When LiCaScF6 [P-6, #174] is calculated with AK13 (remark: doubtful), the hole effective mass m_h* harmonically averaged over directions is 6.437 m0.
We ran r2SCAN+rVV10 on ordered GaGeTe0.5S0.5 [P2/m, #10] and found that its hole effective mass m_h* harmonically averaged over directions is 0.248 m0, its G_VRH is 18.78 GPa, its Hill-averaged Young's modulus is 47.86 GPa, its highest Gamma-point phonon wavenumber of the calculated cell is 312.2 cm^-1, its energy of mixing ΔE_mix (reference states: GaGeTe and GaGeS, both in space group R-3m) is 1.444 meV atom⁻¹ and its isotropic Poisson ratio (VRH) is 0.274.
We ran r2SCAN+rVV10 on H2AlCoO4 [Cm, #8] (remark: doubtful: two programs disagree under rVV10) and found that its hole effective mass m_h* harmonically averaged over directions is 3.220 m0.
We ran TM on LiZrIrSi [F-43m] and found that its hole effective mass m_h* harmonically averaged over directions is 0.677 m0.